At the optB88-vdW//r2SCAN+rVV10 level, the reaction SiMe3Cl → SiMe3* + Cl* (SiMe3Cl = chlorotrimethylsilane) on bare (0001) face of ruthenium (simulation cell cross-section 1.01 nm²) (remark: not checked against measurements) shows a reaction energy before product desorption, relative to the separated reactants, with the surface annealed of -1.73 eV. At the optB88-vdW//r2SCAN+rVV10 level, the reaction [C2H5O]* + MoOCl4 → Cl* + [C2H5O]MoOCl3 at a full inhibitor layer of ethanol (bound by EtOH + OH* → C2H5O* + H2O; 3.4 per nm²) on amorphous SiO2 with 4.1 OH per nm² (1.45 nm² cell) (remark: not checked against measurements; one patch of a glass that a learned potential made; the slab has a lower form) shows a reaction energy from the separated reactants to the adsorbed products of -0.61 eV and a reaction energy between isolated reactants and isolated products of 0.11 eV. At the rev-vdW-DF2//r2SCAN+rVV10 level, the reaction [C4H10O3P]H* + MoO2Cl2 → [C4H10O3P]MoOCl2(OH)* at a full inhibitor layer of butylphosphonic acid (bound by BuPO3H2 + OH* → PC4H10O3* + H2O; 4.5 per nm²), less one molecule per cell, on hydroxylated monoclinic ZrO₂(1̄11) with 4.5 bridging OH nm⁻² (simulation cell cross-section 1.33 nm²) (remark: not checked against measurements; a chelated product may be lower; the reference layer relaxed to a lower form) shows a reaction energy from the separated reactants to the adsorbed products of -0.07 eV. According to HSE06-D3(BJ)//r2SCAN+rVV10, the reaction C5H7O2* + H* → Hacac at a full inhibitor layer of acetylacetone (enol) (bound by Hacac + OH* → C5H7O2* + H2O; 3.1 per nm²) on amorphous Ta₂O₅ with 4.7 OH/nm² (simulation cell cross-section 1.27 nm²) (remark: r2SCAN+rVV10 missed its lab check on layers' densities and losses; one patch of a glass that a learned potential made; other bonds change too; the slab has a lower form) has an energy of reaction to the separated products of 1.05 eV. At the r2SCAN+rVV10//rev-vdW-DF2 level, the conversion of adsorbed H₂O and adsorbed fluorine into adsorbed HF and adsorbed OH on Mo(321) (remark: not checked against measurements) shows a ΔrE for separately adsorbed species of 0.46 eV. According to rev-vdW-DF2//r2SCAN+rVV10, the reaction O-H* + Hf(NMe2)4 → O-Hf(NMe2)3* + HNMe2 (Hf(NMe2)4 = tetrakis(dimethylamido)hafnium) at a full inhibitor layer of methanesulfonic acid (bound by MeSO3H + OH* → CH3SO3* + H2O; 4.2 per nm²) on amorphous HfO₂ with 6.7 OH/nm² (simulation cell cross-section 1.19 nm²) (remark: not checked against measurements; a surface atom is drawn up, over an unknown barrier; one patch of a glass that a learned potential made; other bonds change too) has a reaction energy from the separated reactants to the adsorbed products of -0.98 eV and a reaction energy between isolated reactants and isolated products of -0.29 eV. At the r2SCAN+rVV10 level, the reaction O-SiMe3* + Al2Me6 → O-Al2Me5* + SiMe4 (inhibitor's displacement; following O-H* + SiMe3(NMe2) → O-SiMe3* + HNMe2; the grafted Si is bonded to one O of the surface) on hydroxylated α-Al2O3(0001), with 15.3 bridging OH per nm² (1.37 nm² cell) (remark: not checked against measurements; other bonds change too) shows an energy of the separated products relative to the separated reactants of -0.63 eV, an energy of reaction from isolated reactants to adsorbed products, before any product desorbs of -1.17 eV and an E_des of the gaseous product of 0.55 eV. At the rev-vdW-DF2 level, the reaction AlBrI3* → AlI3* + Br* on Al/Sc-terminated Al3Sc(111) (remark: this method puts whole depositions too far uphill) shows a ΔrE for separately adsorbed species of -0.89 eV. According to RPBE//rev-vdW-DF2, the elementary step CH₃C(O)CHC(CH₂)O* + * → CH₂C(O)CHC(CH₂)O* + H* on Co(0001) (remark: not checked against measurements) has a ΔrE for separately adsorbed species of 0.14 eV. According to optB88-vdW//rev-vdW-DF2, the elementary step PFO* + * → PO* + F* on Ir(111) (remark: not checked against measurements) has a ΔrE for separately adsorbed species of 0.59 eV. At the RPBE//rev-vdW-DF2 level, hydrogen loss from the Cp ligand on Co/Si-terminated CoSi(100) (C₅H₅* → cyclo[CCHCHCHCH]* + H*) (remark: not checked against measurements) shows a ΔrE for separately adsorbed species of 0.44 eV. According to rev-vdW-DF2, TiI₄* → TiI₃* + I* on the Si/Ti-terminated C54-TiSi₂(131) surface (lattice parameters a < b < c) (remark: this method puts whole depositions too far uphill) has a ΔrE for separately adsorbed species of -0.58 eV.